{"formula": "a rearranged form of fluorinated monoclinic ZrO2(-111), with F, after replacing 2.3 O per nm² by 2 F each", "case": "1.33 nm² cell", "xc": "HSE06//r2SCAN+rVV10", "remark": "a rebuilt layer, which a real surface needn't reach", "highest occupied level of the slab's upper half (relative to vacuum) [eV]": -10.01, "lowest unoccupied level of the slab's upper half (relative to vacuum) [eV]": -3.94}